Simulation summary

reaction HCOOH* → HCO* + OH* on Ru(10-15) precovered with 1.2 dmbd per nm², 1.69 nm² cell, dmbd: 2,3-dimethylbutadiene by harmonic transition-state theory on r²SCAN+rVV10//rev-vdW-DF2 (remark: the same calculation in rev-vdW-DF2 missed its lab check on clean surfaces' barriers) => base-10 logarithm of the per-site reverse rate constant in s⁻¹ at 300 °C and unit coverages -2.5
NH2O⁻ attack on Si(OSiH3)2(SiH3)–H (molecular model of native silicon oxide) in water with rupture of the Si–H bond, with 3 extra explicit water molecules and 1 M etchant, via an associative route other than the lowest route identified by ωB97M-V/C-PCM//B3LYP-D4 (remark: this method missed its lab check; rough, as a constrained structure stands in for a saddle) => Gibbs free energy of activation ΔG‡ at 25 °C for the greatest climb from the reactants or any previously reached minimum 51.7 kJ/mol
adsorbed rhenium cluster of 6 atoms on single-layer MoS2, not reacted with the substrate by DFT (PBEsol) (remark: the same calculation in r2SCAN+rVV10 missed its lab check) => heaped or upright form energy, taken relative to the flat-lying form -3.10 eV
4H-SiC in P63mc, Al on Si's site next to Al on Si's site, in its lowest form at each charge by DD-r²SCAN (remark: the spin is unsure; not checked against measurements) => V_rel (q = 0) 7.2 Å3, rate of change of formation energy with (001) in-plane biaxial tensile strain at charge 0 -117 meV/%, minimum ∂E_form/∂ε over orientations, uniaxial tension along [100] with lateral relaxation, charge state 0 -55 meV/%, rate of change of the formation energy with uniaxial-stress tensile strain along [100], q = 0, highest value over orientations -29 meV/%
SiH2I2 on the Si-terminated (111) surface of NiSi2 precovered with 7.8 Cl/nm², cell cross-section 1.15 nm^2 by r²SCAN+rVV10//rev-vdW-DF2 (remark: the same calculation in rev-vdW-DF2 missed its lab check on clean surfaces) => adsorption energy (negative values indicate binding) -0.35 eV, shift in adsorption energy vs. the clean surface (positive if weaker) 0.19 eV
ligand substitution [TiO(H2O)5]²⁺ + C6H6O3 ⇄ [Ti(C6H5O3)(OH)(H2O)3]²⁺ + 2 H2O in aqueous medium, ligand, in any protonation state: maltolate by LC-ωPBE-D3(BJ)/SMD//B3LYP-D4 with no outer waters (remark: not checked against measurements, and ωB97M-V/SMD's mean absolute error on binding constants is 9.3 log units) => log K at 25 °C 2.5
loss of one Cl atom from adsorbed MoCl5 to the Mo(321) surface, leaving MoCl4* and Cl*, at a NH precoverage of 10.8 per nm², cell cross-section 1.11 nm^2 by optB88-vdW//rev-vdW-DF2 (remark: the same calculation in rev-vdW-DF2 missed its lab check on clean surfaces' barriers; the saddle has no imaginary mode on a rigid slab; the layer rearranges into a higher form than its reference, and a lower one may exist; the clean surface's value is doubtful) => ΔEa,app (covered − clean), with gas-phase reference states 3.52 eV
amorphous multicomponent oxide with In, Ga and Zn cations in a mole ratio of 1:2:1, Ga atom (neighbours O at 1.82, 1.82, 1.85 and 1.86 Å; nearest metal Zn at 2.89 Å), quenched structure 8, no defects by LAK ΔSCF on r²SCAN geometries (remark: not checked against measurements; a learned potential made the glass) => Ga 2p core-level binding energy shift relative to the Ga average in the defect-free film -0.26 eV
α-quartz silicon dioxide, zirconium–zirconium defect pair (Zr_Si–Zr_Si), net magnetization 1 μB (q = +1), 0 μB (q = 0) by HISS (remark: it has rearranged away from the named sites; the pair isn't bound at some charges; this method missed its lab check) => charge-state transition level (0/+) referenced to the VBM 1.44 eV, charge-state transition level (0/+) under the CBM 7.53 eV
Si-site Al near the boundary between SiO2 and polar-face 4H-SiC, 1.4 Å deep in 4H-SiC from interface 2, SiO2 on the (000-1) C face, 4-fold C-coordinated site by hybrid DFT (HSE06) (remark: one site in one model) => net spin magnetic moment in charge state +1 0.00 μB, closest-neighbor bond length of the Al atom, to C, charge state +1 1.912 Å, q_IAO(Al), charge state +1 0.91 e
α-aluminum oxide in R-3c, no. 167, interstitial nickel (Ni_i), charge -1, spin 1/2, about C1 symmetry, nucleus: Al with 5 O at 1.79 to 2.15 Å and 1 Ni at 2.18 Å, 2.18 Å from the atom with the most spin by PBEsol on HSE06 geometries (remark: this charge is never the stable one; the isotropic part lacks core polarization) => ²⁷Al Fermi contact coupling A_iso 98.6 MHz, axial part b of the aluminum-27 hyperfine interaction (A∥ = A_iso + 2b) 1.82 MHz
bare monoclinic ZrO2(-111), ordered monolayer of the carboxylic acid C12H24O3 (R-COOH → RCOO* + H*, R = 11-hydroxyundecyl, H* on a surface anion) by r²SCAN+rVV10 on rev-vdW-DF2 geometries (remark: not checked against measurements; a small difference, which magnifies errors) => incremental reaction energy per added molecule (2.25 → 4.51 nm⁻², negative if exothermic) -2.8 eV
h-boron nitride, carbon–silicon defect pair (C_N–Si_B), at the measured lattice, charge +1, spin 1/2, about Cs symmetry, nucleus: N with 2 B at 1.44 to 1.45 Å and 1 Si at 1.67 Å, 2.76 Å from the atom with the most spin, mean of 2 alike by r²SCAN on HSE06 geometries (remark: in a test radical the isotropic part was over 25% off the all-electron value) => ¹⁴N isotropic hyperfine coupling constant 2.42 MHz, ¹⁴N anisotropic hyperfine constant b (A∥ = a + 2b) 1.28 MHz
GaN(0001), with NH2 on three in four of the top Ga atoms and NH3 on the rest, etch step *Ga + *NH2 + HF(g) + NH3(g) → *Ga-F + NH3(g) + NH3(g) (HF turning NH2 into NH3, with NH3 as the proton's relay), 1.05 nm² cell by transition-state theory on r²SCAN+rVV10 (remark: not checked against measurements; the polar slab has an unscreened field) => log10 of the unimolecular rate constant in s⁻¹ at 25 °C, intermediate to transition state -8.6, log10 of the unimolecular rate constant in s⁻¹ at 250 °C, intermediate to transition state 0.8, log10 of the unimolecular rate constant in s⁻¹ at 600 °C, intermediate to transition state 5.7
Si(100)-(2×1), with one H on each dimer atom, reaction Si-H* + Mn(EtCp)2 → Si-Mn(EtCp)* + EtCpH (ligand exchange on a hydrogen-ended surface), 1.18 nm² cell by RPBE//r²SCAN+rVV10 (remark: not checked against measurements; the gas's spin state is unsure; the path was followed in a higher electronic state) => ΔE_rxn from the separated reactants to the adsorbed products, prior to desorption 0.33 eV
solid Cr(C9H21OSi)4 (C9H21OSi has SMILES CC(C)(C)[Si](C)([O-])C(C)(C)C), molecular crystal in C2/c with Z = 2 in the primitive cell, ordered approximant of a disordered structure by r²SCAN+rVV10//rev-vdW-DF2 (remark: the same calculation in rev-vdW-DF2 missed its lab check on differences between like compounds) => vibrationless sublimation energy Δ_subE at 0 K 192.4 kJ/mol, estimated sublimation enthalpy ΔH_sub at 298 K (static ΔE_sub − 2RT) 187.4 kJ/mol
bare m-HfO2(-111) surface, Si atom (in I3Si; bonded to 3 I, and to O of the surface) of reacted SiI4 (split into I3Si (on Hf and O) and I (on Hf)), coverage 0.76 × 10¹⁴ cm⁻² by r²SCAN ΔSCF on r²SCAN+rVV10 geometries (remark: its lab check passed, but had no case like this; other products may be lower) => Si 2p3/2 core-level binding energy (CLBE, from the surface's pre-adsorption vacuum level, aligned to one measured peak) 108.10 eV
the reaction NiCp(NO)(g) + 5 NH3(g) → Ni(s) + 5 HCN(g) + 15/2 H2(g) + NO(g) by ωB97M-V with measured sublimation enthalpies (remark: this method missed its lab check) => ΔH_298K for the reaction 7.94 eV
zinc-blende gallium(III) arsenide, zinc–hydrogen defect pair (Zn_Ga–H_i), charge 0, atom: As with 1 Zn at 2.38 Å and 3 Ga at 2.44 Å, 2.4 Å from the defect by PBEsol ΔSCF on r²SCAN geometries (remark: such values missed their lab check; one k-point can split like atoms by about 0.3 eV) => As 3d core-level shift (CLS) referenced to the ideal bulk crystal -0.17 eV
amorphous In-Ga-Zn oxide (In:Ga:Zn = 3:1:1), O atom (bonded to 3 In and 1 Zn; 2.94 Å from the defect) at an O vacancy holding one H (charge -1; as H on metal; the missing O was bonded to 2 In and 2 Zn; nearest metals Zn at 1.9 Å, In at 2.2 Å, In at 2.3 Å, Zn at 2.3 Å and Zn at 3.0 Å) by HSE06 on r²SCAN geometries (remark: such values missed their lab check; a learned potential made the glass; it may ionize in a larger cell; metals trap two of the electrons, and in HSE06 such forms are almost never as stable as charge +1) => ¹⁷O QCC (C_Q) -2.47 MHz
post-reaction complex for the gas-phase ligand metathesis WH3(O)F + SiH4 → WH4(O) + SiH3F, singlet state by r²SCAN-D4//ωB97X-D3(BJ) (ωB97X-V for some structures) (remark: not checked against measurements) => H − H(separated reactants) at 298 K -32.0 kJ/mol
elementary step Nb(CH3)3Cl2* → Nb(CH3)2Cl2* + CH3* over the Si termination of NbSi2(10-12) in the presence of preadsorbed chlorine (7.8 atoms/nm²), cell cross-section 1.53 nm^2 by harmonic transition-state theory on rev-vdW-DF2 (remark: this method missed its lab check on clean surfaces' barriers; the surface itself rearranges; an adsorbed state may be short-lived; the layer has a lower arrangement that the search missed; DFT didn't follow the whole path; may be too fast, as any rise to the separated fragments isn't counted) => log₁₀ of the forward rate constant kf (s⁻¹) at 200 °C 6.2, log₁₀ of the forward rate constant kf (s⁻¹) at 300 °C 7.3, log₁₀ of the forward rate constant kf (s⁻¹) at 400 °C 8.0
the reaction AlH(CH3)2* → Al(CH3)2* + H* on Al/Ni-terminated NiAl(110) precovered with 5.3 CH3 per nm², 0.94 nm² cell by RPBE//rev-vdW-DF2 => reaction barrier measured from the adsorbed reactant 0.25 eV, reverse activation barrier from the separately adsorbed products 0.33 eV, transition-state energy referenced to the vapor-phase reactant -0.66 eV, ΔEa,app (covered − clean), with gas-phase reference states 0.35 eV
Ga atom dissolved interstitially in amorphous Ru72B28, inserted into the largest voids, then relaxed, average over sites by DFT (r2SCAN) (remark: not checked against measurements; a learned potential made the glass; other atoms move most in some hops) => E_sol at the TS of the minimum-barrier hop (vs. bulk Ga) 1.74 eV
amorphous In-Zn-O with In:Zn = 1:2, O atom (neighbours Zn at 1.92 Å (which has 4 O), Zn at 1.94 Å (4 O), In at 2.09 Å (5 O), Zn at 2.10 Å (5 O)), defect-free, melt-quenched sample 4, broadened by 1 eV, energy scale aligned to the experimental peak of ZnO by r²SCAN with half a core hole (remark: such values missed their lab check; a learned potential made the glass) => oxygen K-edge photoabsorption onset (defined by σ reaching 0.25 Mb) 532.13 eV, intensity-weighted mean energy of the O K-edge absorption (528–548 eV) 539.06 eV, oxygen K-edge absorption peak energy (1st of 3 peaks) 535.2 eV, O K-edge NEXAFS peak energy (2nd peak out of 3) 540.7 eV, energy of the 3rd of 3 absorption maxima at the oxygen K edge 546.4 eV
cadmium-doped zinc blende ZnS, 4.17 at.% on the cation sublattice, fully relaxed Zn46Cd2S48 supercell, one special quasi-random structure by DFT (PBEsol) (remark: not checked against measurements) => a 5.375 Å
amorphous Ga2O3, Ga atom (bonded to 6 O at 1.86 to 2.21 Å), defect-free, quenched sample 5 by LAK on r²SCAN geometries (remark: such values missed their lab check; a learned potential made the glass) => C_Q (e²qQ/h) of ⁷¹Ga -18.1 MHz
wet-etch reaction in which aqueous HF2⁻ breaks the Si-Si bond of silicon modeled as a SiH2(SiH3)-SiH3 cluster, with 2 extra explicit water molecules and 1 M etchant, via an associative route other than the lowest route identified by ωB97M-V/SMD//B3LYP-D4 (remark: this method missed its lab check) => Gibbs free energy of activation ΔG‡ at 25 °C for the greatest climb from the reactants or any previously reached minimum 105.1 kJ/mol
hexagonal La2O3 in P-3m1, N on O's site next to Si on La's site, charge +3, at a 4-fold site of O, C1 symmetry, local vibrational mode: the 2nd highest of 5 by DFT (r2SCAN) (remark: its lab check passed, but had no case like this) => Δω_harm (²⁸Si→³⁰Si at defect Si) -14.6 1/cm
zinc-blende indium(III) phosphide in F-43m, no. 216, gallium at the phosphorus position (Ga_P), charge -1, spin 1/2, about C1 symmetry, nucleus: P with 4 In at 2.56 to 2.58 Å, 4.21 Å from the atom with the most spin by hybrid DFT (HSE06) (remark: the isotropic part lacks core polarization) => isotropic hfcc a(³¹P) 81.5 MHz, b(³¹P) (A∥ = a + 2b) 22.1 MHz
amorphous In-Zn oxide (In:Zn = 5:1), O atom (bonded to 1 In and 2 Zn at 1.92 to 2.04 Å), defect-free, quenched sample 7 by LAK on r²SCAN geometries (remark: such values missed their lab check; a learned potential made the glass) => ¹⁷O QCC (C_Q) -2.60 MHz
intermediate 2 for HF2⁻/NH4⁺ cleavage of the Si–Ge bond in SiH(GeH3)(OH)–GeH3, a cluster model of SiGe, in water, 3 further explicit waters, etchant at 1 mol/L, its parts already together, associative path; at this point: with the bond broken and a new group on the center by B3LYP-D4/C-PCM => r(Si–Ge_leaving) 4.295 Å, interatomic distance between Si and F in the new bond 1.634 Å, angle θ between the newly formed bond and the bond to the leaving group (LG) 96 degrees